Simulation summary

DFT-LDA run on ordered InTe0.25Se0.5S0.25 (P3m1, trigonal) finished: lowest q = 0 optical phonon frequency ν_opt (minus sign if imaginary) = 17.98 cm^-1
PBE+D3(BJ) run on ordered W0.5Mo0.5S1.5Se0.5 (P3m1, trigonal), biaxial ε_∥ = +0.5%, (0001) plane finished: lowest q = 0 optical phonon frequency ν_opt (minus sign if imaginary) = 31.08 cm^-1
Stillinger-Weber (force field) run on ordered ZnS0.75Se0.25 (P3m1, trigonal), at a pressure of 1.5 GPa finished: lowest q = 0 optical phonon frequency ν_opt (minus sign if imaginary) = 63.38 cm^-1
r2SCAN meta-GGA run on Mg3Sb2 (P-3m1) finished: lowest q = 0 optical phonon frequency ν_opt (minus sign if imaginary) = 77.37 cm^-1